First-principles data

formula  symmetry  case  functional  calculated minimum direct energy gap [eV]
ordered ZnS0.5Se0.25Te0.25  Pm, no. 6  (001)-plane biaxial strain: -2.4%, cell clamped out of plane  GW (G0W0@r2SCAN)  1.952
LiLu2NbO6  P21/c, no. 14  (010)-plane biaxial strain: +1.6%, cell clamped out of plane  HISS+SOC  6.059